PBE0-D3(BJ)//ωB97X-D3(BJ) run on the gas-phase silylation CrO2Cl2 + SiH2Cl2 → CrO2(SiHCl2)Cl + HCl (remark: not checked against measurements; a species has a lower, rearranged form) finished: reaction enthalpy at 298 K = 39.3 kJ/mol